DFT results

Within r2SCAN+rVV10, the (0001) surface plane of AgSb₂Te₄ (No. 166) is found to have a surface energy γ of 0.2 J/m2. BaCdO₂ (No. 62) (start: HSE06) was studied in G0W0 from HSE06 with spin-orbit coupling, where its calculated VBM–CBM gap equals 2.9 eV. The (110) surface plane of chalcopyrite LiInTe₂ was studied in RPBE, where its RPBE E_ads(CO₂, molecular) equals -0.16 eV. Within r2SCAN+rVV10, Ag₁₆Hg₈CoSn₇Se₈S₂₄ (No. 8) (remark: the magnetic order is undecided) is found to have a magnetic moment of 0.0 μB/atom. NbMoS4 (Pm) was studied in rev-vdW-DF2, where its E_form equals -1.0 eV per atom. The (100) surface plane of SnS₂ (No. 227) was studied in r2SCAN, where its surface energy γ equals 0.4 J/m2. The (210) surface of NiPdTe (Pnma) (no spin) was studied in r2SCAN, where its surface energy γ equals 0.6 J/m2. Within r2SCAN, the (010) surface plane of Cu₂GeTeS₂ (No. 9) is found to have a surface energy γ of 0.3 J/m2. A F interstitial in Ge₂AsTe₆ (No. 15) was studied in r2SCAN+rVV10, where its relaxation volume of one F interstitial equals 52.7 Å3 and its Δμ_tot of the cell upon incorporation of a single F atom equals 0.00 μ_B. The (101) surface plane of SmPd₂Ga (No. 62) was studied in r2SCAN (remark: on (101), S next to Ga and Sm, H to Pd and Sm), where its E_ads(dissociated H₂S, adjacent fragments, r2SCAN) equals -1.74 eV. Li₂AuSb (No. 216) was studied in r2SCAN+rVV10, where its magnetic moment equals 0.0 μB/atom. defect chalcopyrite HgGa₂Te₄ (No. 82) was studied in r2SCAN, where its r2SCAN electronic dielectric constant equals 10.01.